DFT results

compound  space group  case  functional  remark  result  lab value
Rh2P  Fm-3m, no. 225  at the lattice parameters of Rh2As  r²SCAN  -  Poisson's ratio (Hill) 0.322; longitudinal acoustic velocity (polycrystalline average) 5.084 km s⁻¹; transverse acoustic velocity vT in polycrystalline form 2.606 km s⁻¹; ΘD (elastic) 349.3 K  -
Si3Ge5  P-43m  -  GFN1-xTB (tight binding)  -  empirically estimated Vickers hardness 5.655 GPa; longitudinal acoustic velocity (polycrystalline average) 5.593 km s⁻¹; transverse acoustic velocity vT in polycrystalline form 3.073 km s⁻¹; ΘD (elastic) 356.5 K  -
Ta2W3VC6  Cm, no. 8  -  GGA-PBEsol  -  ρ 13.72 g/cm³; average nearest-neighbour interatomic distance 2.178 Å; lattice constant a 5.853 Å; unit-cell parameter b 5.633 Å; lattice parameter c 7.750 Å; cell angle beta (conventional cell) 100.9 °  -
PbSe  I4/mmm, no. 139  -  PET-OMat-S (machine-learned potential)  doubtful: it includes the strain energy of another functional's geometry  formation energy from the elements -0.57 eV atom⁻¹  PbSe (clausthalite, Fm-3m): formation enthalpy -24.6 kcal/mol
SrAg2Hg  Cmcm, no. 63  uniaxial strain ∥ [001]: +1.2%  CHGNet 0.3.0 (machine-learned potential)  -  strain-induced change in total energy 0.229 meV/atom; uniaxial normal stress (compression negative) 0.236 GPa  -
Cr2ZrCN2  I4mm, no. 107  (001) plane strained biaxially by -2.4%  r²SCAN  -  V/N 10.0 Å^3/atom  -
SnGeGaSb3Te8  Pm, no. 6  -  GGA-PBE  -  V/N 30.7 Å^3/atom  -
Pd2Na  P6_3/mmc, no. 194  -  WC  -  electronic density of states near the Fermi level (within about 0.4 eV) 0.633 states/eV per atom  -
WMoO6  Fm-3m, no. 225  (001) plane strained biaxially by +1%  PET-OMat-S (machine-learned potential)  -  strain-induced change in total energy 4.902 meV/atom; ⟨σ∥⟩ (tension positive) 5.464 GPa  -
Hf3VS8  P2/m, no. 10  uniaxial strain ∥ [010]: +1%  PBE+D3(BJ)  -  electronic density of states near the Fermi level (within about 0.4 eV) 0.296 states/eV per atom; spin polarization ratio near the Fermi energy 77.99 %; largest local magnetic moment (spin contribution) 1.071 Bohr magnetons; strain-induced change in total energy 0.854 meV/atom; uniaxial normal stress (compression negative) 1.266 GPa  -
Ni3Ag3Sn2  Pmm2, no. 25  -  GGA-PBE  -  formation energy from the elements 0.04 eV atom⁻¹  -
GaAl5Sb6  Pm, no. 6  -  GGA-PBEsol  -  V/N 29.2 Å^3/atom  -
Li4NaF5  I4/mmm, no. 139  +3.38% shear, axes [001] and [100]  PBE+D4  -  hole eff. mass (directional harmonic avg.) 2.314 mₑ  -
high quartz (SiO2)  -  uniaxial strain ∥ [1-100]: +3%  PET-OMat-S (machine-learned potential)  -  strain-induced change in total energy 5.072 meV/atom; uniaxial normal stress (compression negative) 3.947 GPa  -
Rb2PtGe2  P-3m1, no. 164  -  DFT-LDA  -  formation energy from the elements 0.01 eV atom⁻¹  -
Sr2AlTaO6  C2/m  -  GGA-PBE  -  theoretical minimum direct band gap 3.740 eV  -